Crystal	Symmetry	System	Functional	Remark	Result
VCr3 intermetallic	P4/mmm	-	LDA	-	density of states within about 0.4 eV of the Fermi energy 0.631 states/eV per atom
Y3Au2Ag3 intermetallic	P31m	-	WC	-	density of states within about 0.4 eV of the Fermi energy 0.639 states/eV per atom
Y2Rh3PdIn2 intermetallic	P3m1	-	PBEsol	-	density of states within about 0.4 eV of the Fermi energy 0.625 states/eV per atom
CaYPd6 intermetallic	P4/mmm	substitutional Zr impurity at the Ca site (ZrCa), 1 in 4	mBEEF	-	density of states within about 0.4 eV of the Fermi energy 0.690 states/eV per atom
Sr3Zn3Si2Ge	R32	-	PBEsol	-	density of states within about 0.4 eV of the Fermi energy 0.371 states/eV per atom; VRH shear modulus G 38.86 GPa; Hill-averaged Young's modulus 94.05 GPa; maximum zone-centre vibrational frequency of the computational cell 316.6 cm^-1; E_mix (ref. SrZnSi and SrZnGe, both P-6m2) -0.184 meV/atom; polycrystalline Poisson's ratio ν (Hill average) 0.210
hafnium titanium tungsten carbide Hf3Ti2W3C4	P3m1	neutral Hf monovacancy (VHf) (site 2 of 3), 48-atom cell	HSE06	doubtful: the cells may differ in a second way, such as a distortion that only some of them made, so their differences needn't come from the stated change	density of states within about 0.4 eV of the Fermi energy 0.475 states/eV per atom
NbTi2C3	P-3m1	neutral C vacancy (next to 3 Nb and 3 Ti), 24-atom cell	OFR2	-	density of states within about 0.4 eV of the Fermi energy 0.283 states/eV per atom
Y8As3Te4Se	R-3m	neutral interstitial Y (Y_i), 32-atom cell	HSE06	-	density of states within about 0.4 eV of the Fermi energy 0.389 states/eV per atom
SrCa2Al intermetallic	P4/mmm	-	r2SCAN	-	density of states within about 0.4 eV of the Fermi energy 0.857 states/eV per atom
vanadium tungsten molybdenum sulfide V2WMoS8	P3m1	neutral S monovacancy (v_S) (site 6 of 8), 36-atom cell	HSE06+D3(BJ)	-	density of states within about 0.4 eV of the Fermi energy 0.061 states/eV per atom; spin polarization around the Fermi energy -7.33 %; total spin magnetic moment of the cell 6.027 μ_B; largest atomic spin magnetic moment 1.085 μ_B
Na4Zn2FeCuF12	Cm	-	optPBE-vdW	-	density of states within about 0.4 eV of the Fermi energy 0.338 states/eV per atom; spin polarization around the Fermi energy -29.59 %; largest atomic spin magnetic moment 3.861 μ_B
SrPdAuAsSb	P4/nmm	-	v2-sregTM	-	density of states within about 0.4 eV of the Fermi energy 0.416 states/eV per atom
yttrium aluminum germanide Y3Al4Ge2	P31m	-	HSE06	-	density of states within about 0.4 eV of the Fermi energy 0.333 states/eV per atom
aluminum germanide Al8Ge	I4/mmm	neutral antisite Ge on the Al sublattice (GeAl) (next to 11 Al and 1 Ge), 27-atom cell	LDA	doubtful	density of states within about 0.4 eV of the Fermi energy 0.435 states/eV per atom
CuRh2Sn2	Pmma	neutral Cu-on-Rh antisite (11-fold site), 30-atom cell	PBEsol	-	density of states within about 0.4 eV of the Fermi energy 0.432 states/eV per atom
NbMoSi2C4	P3m1	-	LDA	-	density of states within about 0.4 eV of the Fermi energy 0.478 states/eV per atom
UIrSi3	I4mm	-	rVV10	-	density of states within about 0.4 eV of the Fermi energy 1.015 states/eV per atom; spin polarization around the Fermi energy 62.29 %; largest atomic spin magnetic moment 2.141 μ_B
Ti4InN2S	P-6m2	-	HSE06	-	density of states within about 0.4 eV of the Fermi energy 0.386 states/eV per atom
NbNi2Sn intermetallic	Fm-3m	neutral antisite Sn on the Nb sublattice (SnNb), 32-atom cell	OFR2	doubtful	density of states within about 0.4 eV of the Fermi energy 0.609 states/eV per atom
Cu7In6 intermetallic	R-3m	substitutional Hg impurity at the In site (HgIn) (16-fold site), 1 in 24	PBEsol	-	density of states within about 0.4 eV of the Fermi energy 0.338 states/eV per atom
Sc4GaC2Bi	P-6m2	-	r2SCAN	-	density of states within about 0.4 eV of the Fermi energy 0.326 states/eV per atom
platinum silver bismuth oxide PtAgBi2O6	R3	-	OFR2	doubtful: the average over energy may be far from the value at the Fermi level itself, and can even change the other way	density of states within about 0.4 eV of the Fermi energy 0.304 states/eV per atom
Sr2PtNSb	P4/mmm	Sn substituting for Sb, 1 in 6	PBEsol	-	density of states within about 0.4 eV of the Fermi energy 0.350 states/eV per atom
nickel rhodium sulfide NiRh2S4	I4_1/amd	substitutional Co impurity at the Ni site (CoNi), 1 in 4	MS-PBEl	-	density of states within about 0.4 eV of the Fermi energy 0.556 states/eV per atom
strontium silicide Sr2Si3	Cmcm	-	HSE12s	-	density of states within about 0.4 eV of the Fermi energy 0.395 states/eV per atom
Ir2Co5 intermetallic	R-3m	-	PBEsol	-	density of states within about 0.4 eV of the Fermi energy 1.290 states/eV per atom; spin polarization around the Fermi energy -29.85 %; largest atomic spin magnetic moment 1.756 μ_B
Ti9NbZn2 intermetallic	P4/mmm	substitutional Hf impurity at the Ti site (HfTi) (site 2 of 4), 1 in 18	r2SCAN	-	density of states within about 0.4 eV of the Fermi energy 1.214 states/eV per atom
Zr6FeBi2 intermetallic	P31m	-	r2SCAN+SOC	-	density of states within about 0.4 eV of the Fermi energy 0.916 states/eV per atom
NbW4Mo intermetallic	Amm2	-	r2SCAN+SOC	-	density of states within about 0.4 eV of the Fermi energy 0.393 states/eV per atom
Ti15AgC16	Im-3m	-	SCAN+rVV10	-	density of states within about 0.4 eV of the Fermi energy 0.181 states/eV per atom
Ta6CrRu	I4/mmm	Fe substituting for Ru, 1 in 4	mBEEF	-	density of states within about 0.4 eV of the Fermi energy 0.721 states/eV per atom
NbPd2 intermetallic	Fmmm	-	MS-B86bl	-	density of states within about 0.4 eV of the Fermi energy 0.589 states/eV per atom